Calculated properties

| crystal | space group | case | functional | remark | result |
|---|---|---|---|---|---|
| AcBr2I | Cmcm, orthorhombic | uniaxial strain ε = +3% along [010] | PBE0 | - | theoretical smallest direct gap 4.610 eV |
| BiTl3Se3 | R3m, rhombohedral | - | DFT-PBEsol | - | lowest optical phonon at the zone centre (negative if imaginary) 29.68 cm⁻¹ |
| In2V2N | R-3m, rhombohedral | - | hybrid DFT (HSE06) | - | density of states within about 0.2 eV of the Fermi level 0.327 states/eV per atom |
| MgZn5O6 | P-3m1 | at 6 GPa | hybrid DFT (HSE06) | - | theoretical band gap 3.29 eV |
| Ga3B2As5 | I-4m2, tetragonal | - | PET-MAD-S 1.6 (machine-learned potential) | - | volume 18.8 Å³/atom |
| GdKTe2 | R-3m, rhombohedral | uniaxial strain ε = +1.6% along [0001] | PET-OMat-S (machine-learned potential) | without LO-TO splitting | top optical phonon 145 cm-1 |
| CaMg2Sb2O8 | P-3 | - | hybrid DFT (HSE06) | - | energy of formation -2.00 eV/atom |
| MgCdZn2O4 | Cmmm | - | hybrid DFT (HSE06) | - | volume 10.5 Å³/atom |